First-principles data

HSE06 run on BeCdZn2Te4 [P-4m2] (remark: doubtful: it includes the strain energy of another functional's geometry) finished: formation energy from the elements = -0.5 eV per atom
LDA run on titanium platinum gallium antimonide Ti₂Pt₂GaSb [I4̄2d] finished: formation energy from the elements = -0.8 eV per atom
vdW-DF-cx run on kesterite-type Cu₂NiGeS₄ (remark: doubtful: it includes the strain energy of another functional's geometry) finished: formation energy from the elements = -0.4 eV per atom
LDA run on Ti5Zn [P4/mmm] (remark: doubtful: it includes the strain energy of another functional's geometry) finished: formation energy from the elements = 0.0 eV per atom